1. (101) face of alpha-cristobalite SiO2 carrying 4.9 hydroxyls per square nanometre as single silanols, O atom (in a molecule with no bond to the surface; bonded to C; accepting 2 H bonds from O) of intact adsorbed acetone, 0.61 nm⁻² coverage: r2SCAN+rVV10 bond length d(O-C) 1.23 Å, length of the shortest hydrogen bond accepted from O (H to acceptor) 1.77 Å, z coordinate relative to the highest non-hydrogen atom of the slab without adsorbate 0.9 Å
2. Si0.5Ge0.5(100)(2×1) surface with one hydrogen atom bonded to each end of every dimer, O atom (in CO; bonded to C) of reacted CO (inserted into a surface Ge-Si bond), 0.82 nm⁻² coverage: r2SCAN+rVV10 (remark: one random arrangement of the alloy; other products may be lower) bond length d(O-C) 1.20 Å, z coordinate relative to the highest non-hydrogen atom of the slab without adsorbate 2.3 Å